DFT results

Within DFT-HSE06, a single oxygen vacancy with 2 extra H near the amorphous SiO2/amorphous InGaZnO4 heterointerface (model 2) (1.8 Å into the amorphous SiO2 from interface 2) (remark: one site in one model; this method missed its lab check) is found to have an A_iso(1H) of the atom with the highest spin population, q = +1 of 556.9 MHz.